r2SCAN+rVV10 predicts that Cs5AsSe4F2 [Amm2] has an energy spacing of the two uppermost valence bands of 0.05 eV.